Simulation summary

hexagonal close-packed Ir, (11-20) plane strained biaxially by +3%, remaining dimensions unchanged; GFN1-xTB (tight binding); strain-induced change in total energy: 27.36 meV atom⁻¹; average of the two in-plane principal stresses (tension taken as positive): 8.366 GPa
sphalerite ZnSe, ε_biax = -1% in the (001) plane; DFT (PBEsol); strain-induced change in total energy: 1.300 meV atom⁻¹; average of the two in-plane principal stresses (tension taken as positive): -0.818 GPa